First-principles data

We ran DFT-r2SCAN on the yttrium manganese copper carbide Y2MnCuC (space group P4/mmm) and found that its electrons per atom (filled shells, C 2p) is 3.5 and its band centre from the Fermi level (filled shells, C 2p) is -2.84 eV.
We ran r²SCAN+U on NaFe2Mo2O8(OH)·H2O (space group Cm) and found that its electrons per atom (filled shells, Fe 3d) is 6.1, its band centre from the valence band top (filled shells, Fe 3d) is -3.36 eV, its electrons per atom (filled shells, Mo 4d) is 3.4, its band centre from the valence band top (filled shells, Mo 4d) is -5.63 eV, its electrons per atom (filled shells, O 2p) is 4.9 and its band centre from the valence band top (filled shells, O 2p) is -4.27 eV.